Calculated properties

1. Ca2LiC12As [#164]: DFT (PBEsol) ρ(300 K) 7 μΩ·cm
2. TaTiC2 [#141]: r2SCAN meta-GGA ρ(300 K) 17 μΩ·cm
3. TiHf2N2 [#12]: r2SCAN meta-GGA ρ(300 K) 36 μΩ·cm
4. Ga8Ni9Mg2 [#191]: r2SCAN meta-GGA ρ(300 K) 9 μΩ·cm